First-principles data

compound, space group, system, functional, remark, result
InAlO3, R3m, -, MACE-MPA-0 (machine-learned potential), -, enthalpy of formation -2.09 eV/atom
Li2TaNbO6, R-3, -, PBE0@PBE, -, calculated VBM–CBM gap 5.50 eV
GaBNSb, R3m, -, DFT (LDA), doubtful, density of states N(E) averaged over approximately EF ± 0.2 eV 0.129 states/eV per atom
Zr11VO24, Pmm2, +3% biaxial strain in the (001) plane, CHGNet 0.3.0+D3(BJ) (machine-learned potential), -, mean atomic volume 11.8 Å^3/atom
Pb2HfTiO6, #25, +1% isotropic strain within the (001) plane, DFT-PBEsol, without LO-TO splitting, highest phonon wavenumber at q = 0 (without LO–TO splitting) 701 1/cm
In2Ga2N3Sb, #156, -, rev-vdW-DF2, -, density of states N(E) averaged over approximately EF ± 0.2 eV 0.164 states/eV per atom
YAlO3, #155, -, DFT-PBEsol, -, Hill-averaged shear modulus GH 78.44 GPa; Hill Young's modulus EH 205.8 GPa; elastic stiffness c11 323.7 GPa; elastic stiffness c12 154.6 GPa; elastic stiffness c13 122.7 GPa
Sn2GeSi, #25, +2% isotropic strain within the (001) plane, DFT-r2SCAN, doubtful, density of states N(E) averaged over approximately EF ± 0.2 eV 0.035 states/eV per atom